| Compound | Symmetry | System | Theory | Remark | Result | measured |
|---|---|---|---|---|---|---|
| NaSe2V(11-26) | R-3m | outermost layer Se, subsurface NaV | r²SCAN | - | sphere-integrated magnetic moment of the topmost vanadium atoms 1.29 μ_B | - |
| Ru3Ta(10-11) | P-6m2 | outermost layer Ta, subsurface Ru and, on the other side, outermost layer Ru, subsurface Ru and Ru | r²SCAN | - | averaged surface energy E_surf 2.70 J/m²; directionally averaged mean tensile surface stress f 4.0 N/m | - |
| Ru3W(0001) | P6_3/mmc | outermost layer Ru3W, subsurface Ru3W | r²SCAN | - | displacement of surface tungsten atoms away from the middle of the slab -0.15 Å; displacement of surface ruthenium atoms away from the middle of the slab -0.05 Å | - |
| CaF8Sb2(20-1) | C2/m | outermost layer F, subsurface F and 2 F | r2SCAN+rVV10 | - | E_surf 0.31 J/m² | - |
| cubic barium fluoride(111) | Fm-3m | outermost layer F, subsurface Ba, from the bulk band edges | r²SCAN | - | IP 7.90 eV | - |
| rock-salt lanthanum phosphide(110) | Fm-3m | outermost layer a half layer of LaP, subsurface LaP | r2SCAN+rVV10 | - | E_surf 1.18 J/m² | - |
| molybdic oxide(111) | Cmcm | outermost layer a half layer of O, subsurface O and O, from the bulk band edges | HSE | - | IP 8.92 eV | MoO3 (Pnma): ionisation energy 9.5 eV |
| trirutile Cr2O6W(110) | - | outermost layer 3 O, subsurface Cr4W2O6, from the bulk band edges | r2SCAN+U | - | IP 7.19 eV | - |
| BaSi0.5Ge0.5O3 | P2_12_12_1 | random alloy | r²SCAN | - | V/N 16.6 Å³ per atom | - |
| zinc-blende gallium(III) arsenide | F-43m | Mg-H pair (Mg_Ga–H_i) | r²SCAN | - | binding energy Eb for (Mg_Ga–H_i)^× formed from Mg_Ga′ + H_i^• (isolated defects minus complex) 0.57 eV; binding energy Eb for (Mg_Ga–H_i)′′ formed from Mg_Ga′ + H_i′ (isolated defects minus complex) -0.13 eV | - |
| GdTi0.25Cr0.75O3 | Pnma | random alloy | r2SCAN+U | - | E_f -3.26 eV per atom | - |
| α-aluminum trifluoride | - | Cl on the F site (Cl_F) | r2SCAN with HSE06 band edges | - | number of unpaired electrons (q = +2) 0.00; number of unpaired electrons (q = +1) 1; number of unpaired electrons (q = 0) 0.00 | - |
| Ba4Hf3O10 | I4/mmm | (105) surface, ending in half a plane of Ba2O over O, from the bulk band edges | HSE | - | IP 5.00 eV | - |
| GeO2V(0001) | R-3m | outermost layer a half layer of Ge, subsurface O | r²SCAN | - | vacuum work function 4.32 eV | - |
| Ca6SnO8 | Fm-3m | Cl on O's site, site 24e at 0.22 0 0 | r2SCAN with HSE06 band edges | further charges may be stable | transition level ε(+/-) measured from the VBM 3.80 eV; transition level ε(+/-) measured down from the CBM 1.10 eV | - |
| O2RbSm | R-3m | Eu on the Sm site (Eu_Sm) | r2SCAN with HSE06 band edges | Its formation energy is below zero at every Fermi level, so either the crystal takes up this defect in bulk, or a competing phase that would limit it isn't listed | zero-phonon line (ZPL) for hole capture at q = -1 3.74 eV; Franck-Condon shift dFC for capture of a hole by a center of charge -1 0.92 eV; mean phonon energy of the q → q + 1 hole-capture transition with q = -1 50 meV; Huang–Rhys factor (lower bound) for hole capture in the -1 charge state 18.3; crossing-point barrier for nonradiative multiphonon hole capture by the center in charge state -1 2.17 eV; emission peak energy for radiative hole capture in charge state -1 2.82 eV | - |